Compound  Space group  Theory  Result
K2PdH3Cl  Amm2  SCAN  median of the optical transition energies 6.962 eV
C4H8N12O6  P2_1/c  r²SCAN+D3(BJ)  electron effective mass m* 3.37 m0